When the band of the skeletal bend at N bonded to two C, Hf and Si (one mode per cell) at the reacting site after the step Hf-O-H* + SiH(NMe2)3 → Hf-O-SiH(NMe2)2* + HNMe2 (earlier: HfCl4 binds at O-H and loses Cl as HCl, then H2O replaces the grafted group's Cl with OH, releasing HCl (three times)) on α-cristobalite SiO2(101) with 4.9 single silanols per nm² (1.6 nm² cell) is calculated with r2SCAN+rVV10 (remark: the product may have lower forms), the participation of the named motion in the band is 56 %.